| formula | symmetry | case | functional | result |
|---|---|---|---|---|
| rhombohedral As1 Cd1 N1 U1 | R$\bar{3}$m | - | TM | net spin moment 0.25 μB per atom |
| trigonal Ba1 Cd1 O2 | P3$_{1}$21 | - | LDA | computed direct gap E$_{g}$,dir 1.600 eV |
| tetragonal Mg1 Na2 Se4 Si1 | I$\bar{4}$2m | - | HSE06 | lowest optical phonon frequency at Γ (imaginary shown as negative) 60.32 cm-1 |
| SO3 | P21/c | +3% biaxial strain in the (010) plane | r2SCAN+rVV10 | strain energy per atom 1.930 meV per atom; mean in-plane stress (negative in compression) 0.695 GPa |